## Hf2GeAs3 (No. 115), neutral vacant arsenic site (8-fold site), periodic cell with 24 atoms
GGA-PBEsol results
density of states within about 0.4 eV of the Fermi level: 0.359 states/eV per atom